Simulation summary

LiSbF6 (space group R-3) was studied in DFT-r2SCAN, where its elastic shear modulus equals 20 GPa and its Young's modulus equals 44 GPa.
Co₂NiB₂ (space group Cmmm) was studied in DFT-r2SCAN, where its elastic shear modulus equals 125.5 GPa and its Young's modulus equals 323 GPa.
Ta₅O₇ (space group P4/mmm) was studied in r2SCAN+rVV10, where its elastic shear modulus equals 113 GPa and its Young's modulus equals 294 GPa.
Within DFT-r2SCAN, Fe₇Ta₃O₁₈ (space group P312) is found to have an elastic shear modulus of 60 GPa and a Young's modulus of 160 GPa.
Fe4ZnSi3 (space group Im-3m) was studied in DFT-PBEsol, where its elastic shear modulus equals 139 GPa and its Young's modulus equals 352 GPa.
Within DFT-r2SCAN, TlGaO₃ (space group R3̄) is found to have an elastic shear modulus of 55 GPa and a Young's modulus of 149 GPa.
CsCl-type HfCo was studied in DFT-r2SCAN, where its elastic shear modulus equals 85 GPa and its Young's modulus equals 216 GPa.
K₂Si₂O₅·10H₂O (space group C2) was studied in r2SCAN+rVV10, where its elastic shear modulus equals 20 GPa and its Young's modulus equals 50 GPa.
PaSb (space group R3̄m) was studied in r2SCAN+rVV10, where its elastic shear modulus equals 40 GPa and its Young's modulus equals 103 GPa.
As measured, Y2O3 (Ia-3) has a shear modulus of 65 GPa and a Young's modulus of 170 GPa (ceramic). Y₂O₃ (space group I4̄2d) was studied in DFT-r2SCAN, where its elastic shear modulus equals 58 GPa and its Young's modulus equals 152 GPa.
Within DFT-r2SCAN, YZr₂Se (space group P4/nmm) (without spin polarization) is found to have an elastic shear modulus of 44.4 GPa and a Young's modulus of 113 GPa.
TiNb₂C₃ (space group P3̄m1) was studied in DFT-r2SCAN, where its elastic shear modulus equals 211 GPa and its Young's modulus equals 511 GPa.
CaGe2As2 (space group R-3m) was studied in DFT-r2SCAN, where its elastic shear modulus equals 43 GPa and its Young's modulus equals 101 GPa.
alpha-Zn₃V₂O₈ was studied in DFT-r2SCAN, where its elastic shear modulus equals 52 GPa and its Young's modulus equals 138 GPa.
Within DFT-r2SCAN, ZrSbN₃ (space group R3c) is found to have an elastic shear modulus of 93.5 GPa and a Young's modulus of 241 GPa.
ScSe₂ (space group C2/m) was studied in DFT-r2SCAN, where its elastic shear modulus equals 28 GPa and its Young's modulus equals 70 GPa.
Within r2SCAN+U, RaCu₂O₃ (space group I4₁/amd) is found to have an elastic shear modulus of 23 GPa and a Young's modulus of 65 GPa.
Within DFT-r2SCAN, CaBi(PO4)Cl2 (space group P-1) is found to have an elastic shear modulus of 15 GPa and a Young's modulus of 37 GPa.
Fe₂WO₆ (space group R3m) was studied in r2SCAN+U, where its elastic shear modulus equals 36 GPa and its Young's modulus equals 96 GPa.
Within DFT-r2SCAN, NaCoH₄ (space group P4/mmm) is found to have an elastic shear modulus of 31 GPa and a Young's modulus of 78 GPa.
Within DFT-r2SCAN, brezinaite (Cr₃S₄) (space group C2/m) is found to have an elastic shear modulus of 44 GPa and a Young's modulus of 110 GPa.
Co₄Ni (space group P2₁3) was studied in DFT-r2SCAN, where its elastic shear modulus equals 84 GPa and its Young's modulus equals 223 GPa.
FeMoF₆ (space group P4₁22) was studied in r2SCAN+U, where its elastic shear modulus equals 28 GPa and its Young's modulus equals 71 GPa.
NbFe₂C₂ (space group P3̄m1) was studied in DFT-r2SCAN, where its elastic shear modulus equals 114 GPa and its Young's modulus equals 293 GPa.
Mn₂B₅ (space group C2/m) was studied in DFT-PBEsol, where its elastic shear modulus equals 232 GPa and its Young's modulus equals 552 GPa.
ScCrS3 (space group P6322) was studied in DFT-r2SCAN, where its elastic shear modulus equals 46 GPa and its Young's modulus equals 119 GPa.
Within r2SCAN+U, ZnW₂O₆ (space group Pmn2₁) is found to have an elastic shear modulus of 74 GPa and a Young's modulus of 191 GPa.
MgMnB₄ (space group P6/mmm) was studied in DFT-r2SCAN, where its elastic shear modulus equals 131 GPa and its Young's modulus equals 310 GPa.
Within DFT-r2SCAN, NaFeAs (space group P4/nmm) is found to have an elastic shear modulus of 31 GPa and a Young's modulus of 76 GPa.
TeS₂ (space group P3̄m1) was studied in r2SCAN+rVV10, where its elastic shear modulus equals 21 GPa and its Young's modulus equals 51 GPa.
Within r2SCAN+rVV10, LiSrCuSnSe₄ (space group I4̄) is found to have an elastic shear modulus of 17 GPa and a Young's modulus of 45 GPa.
Within DFT-r2SCAN, Ni₃GaAl₃ (space group Ia3̄d) is found to have an elastic shear modulus of 94 GPa and a Young's modulus of 234 GPa.